First-principles data

Q: What does r2SCAN+rVV10 give for a C atom (in a molecule with no bond to the surface; bonded to 2 H and 2 C; one of 2 alike) of intact adsorbed Ru(EtCp)2 on OH-terminated amorphous HfO₂ (6.7 OH nm⁻²) (at a coverage of 0.84/nm²) (remark: one small patch, and a learned potential made the glass)?
A: The bond length d(C-H) is 1.09 Å, the lower end of the C–C bond-length range is 1.49 Å, the C-C bond length (max) is 1.53 Å and the z − z(top heavy atom of the adsorbate-free surface) is 1.3 Å.

Q: What does r2SCAN+rVV10 give for a C atom (bonded to 3 H and C; one of 6 alike) of intact adsorbed Al(OiPr)3 on hydroxyl-terminated α-Al₂O₃(0001) at a bridging OH coverage of 15.3 nm⁻² (at a coverage of 0.73/nm²)?
A: The bond length d(C-H) is 1.09 Å, the d(C–C) is 1.52 Å and the z − z(top heavy atom of the adsorbate-free surface) is 3.5 Å.

Task: estimate the r2SCAN+rVV10 result for a C atom (bonded to 2 H, N and C; C-N 1.46 Å, C-C 1.53 Å; one of 3 alike) of intact adsorbed Hf(NEtMe)4 on O-precovered Ru(0001) (0.25 ML, hcp sites, 2×2) (at a coverage of 0.57/nm²).
Answer: bond length d(C-H) 1.10 Å and z − z(top heavy atom of the adsorbate-free surface) 4.1 Å

Q: What does r2SCAN+rVV10 give for a C atom (bonded to 2 H, C and S) of intact adsorbed BuSH on hydroxylated monoclinic ZrO2(-111), with 4.5 bridging OH per nm² (coverage 0.75 per nm²) (remark: at best metastable, as a reacted form is lower; a bond of the surface opens)?
A: The bond length d(C-H) is 1.09 Å, the d(C–C) is 1.52 Å, the bond length d(C-S) is 1.83 Å and the z − z(top heavy atom of the adsorbate-free surface) is 2.1 Å.